crystal, symmetry, theory, volume-specific absorption cross-section σ_abs/V of a small sphere in H₂O (400–700 nm) [μm²/μm³], volume-specific absorption cross-section σ_abs/V of a small sphere in H₂O (700–1350 nm) [μm²/μm³]
Sc8Ru2Zn, Imm2, r²SCAN, 13, 4.5
Rh6Zn2B, #225, r²SCAN, 18, 2.5
Ba2SrIn3, #65, r²SCAN, 30, 7.3
HoPtSn, #189, r²SCAN, 13, 3.0